Formula  Space group  Functional  Refractive index (589 nm, 12° from c)  Refractive index at 589 nm in a direction 12° from the a axis  Index of refraction along b at a wavelength of 589 nm
NaPbBiS₃  P2₁/m  r2SCAN shifted to the HSE06 gap + spin-orbit coupling  4.15  4.29  4.36